BH3 adsorbed on the Mo(321) surface precovered with 6.3 × 10^14 I atoms/cm², slab cell with a surface area of 1.11 nm² / optB88-vdW//rev-vdW-DF2 (remark: the same calculation in rev-vdW-DF2 missed its lab check on clean surfaces) / adsorption energy E_ads (negative = bound) -1.99 eV / E_ads − E_ads(clean surface), positive if weaker 0.65 eV